A C atom (in C9H16HfN2; bonded to 3 H and N; one of 3 alike) of the adsorbed product of the step O-Hf(C5H5)(NMe2)2* + O → O-Hf(C5H5)(NMe2)(NMeCH2)* + OH (earlier: HfCp(NMe2)3 binds at O-H and loses NMe2 as HNMe2) on (-111)-oriented monoclinic HfO₂ after surface hydroxylation (2.3 × 10¹⁴ terminal and 2.3 × 10¹⁴ bridging OH groups/cm²) (coverage = 0.76/nm2) was studied in PBEsol ΔSCF on r2SCAN+rVV10 geometries (remark: its lab check passed, but had no case like this; the product may have lower forms), where its binding energy E_b of the carbon 1s level with respect to the vacuum level of the surface without adsorbates (calibrated to one measured line) equals 290.22 eV.
Within r2SCAN meta-GGA, a potassium-for-niobium substitution in tetragonal Nb₄N₃ [I4/mmm, No. 139] (lowest of the nonequivalent sites, elemental-reference or zero-vacancy-energy bounds for the rich limits, equilibrium with other compounds disregarded) (remark: not checked against measurements) is found to have a solution energy of K under Nb-rich conditions, relative to bulk K of 3.98 eV and a solution energy of K under N-rich conditions, relative to bulk K of 2.35 eV.
Within rev-vdW-DF2, CH₃OH adsorbed on Cl-precovered Mo(110) with 5.3 Cl atoms per nm² (in-plane cell area 1.12 nm²) (remark: this method missed its lab check on clean surfaces) is found to have an adsorption energy E_ads (negative = bound) of -0.67 eV and an adsorption energy relative to that on the clean surface (positive = destabilized) of 0.17 eV.
A Si atom (bonded to N and 3 C) of intact adsorbed SiMe3(NMe2) on fluorinated wurtzite ZnO(10-10) with 11.9 F per nm² (coverage = 0.75/nm2) was studied in r2SCAN on r2SCAN+rVV10 geometries (remark: the surface is metastable, as it has a lower form; a bond of the surface opens), where its ground-state QTAIM charge of Si equals 2.84 e, its net Bader charge of the core-ionized silicon atom, core-hole charge included equals 2.00 e and its adsorbate's uptake of Bader electrons in response to core ionisation (overstates the charge transfer) equals 0.10.
Within TASK on r2SCAN geometries, InN:Se (P6₃mc) with [Se] = 8.9×10²⁰ cm⁻³ (2.78% of N sites) (periodic dopants in the neutral charge state, lattice vectors of the r2SCAN-relaxed undoped host, spin-orbit effects omitted) (remark: not checked against measurements) is found to have a number of delocalised electrons contributed per dopant of 1.
Within r2SCAN + Landauer transport, P substituting for Ni at the (111) twin boundary in MnP-type NiSi (0.88 solute atoms per nm²) (remark: this method missed its lab check on pure metals' clean boundaries; may not be converged) is found to have an excess specific resistance relative to the clean boundary of -0.14 fΩ m², a resistance-area product of 1.41 fΩ m², an average electron reflection coefficient of 46.4 % and a conductance per area from the Landauer formula of 0.3281 ×10¹⁵ S/m².
Within r2SCAN meta-GGA, an In atom (neighbours O at 2.08, 2.11, 2.14 and 2.33 Å; H at 1.81 Å; nearest metal In at 3.28 Å; 1.81 Å from the defect) at an O vacancy holding two H (charge 0; as two H on metals; the missing O was bonded to 4 In; nearest metals In at 2.0 Å, In at 2.2 Å, In at 2.3 Å, In at 2.4 Å and In at 3.3 Å) in am-In₂O₃ (remark: not checked against measurements; a learned potential made the glass; with the core hole its sign may differ) is found to have an initial-state chemical shift of the In 1s binding energy from its mean in the defect-free film of 0.07 eV and an initial-state In 1s core-level binding energy shift relative to the same atom in the defect-free structure of -0.27 eV.
the reaction Si3H8* → SiH3SiH2* + SiH3* on Ru/Si-terminated CsCl-type RuSi(110) precovered with 3.1 PF3 per nm² (0.97 nm² cell) was studied in harmonic transition-state theory on r2SCAN+rVV10//rev-vdW-DF2 (remark: the same calculation in rev-vdW-DF2 missed its lab check on clean surfaces' barriers; the saddle has no imaginary mode on a rigid slab; the barrier may be too low, as DFT didn't follow the whole path), where its log₁₀ of the reaction probability per gas-surface collision at 300 °C, without blocking by the layer equals 0.0.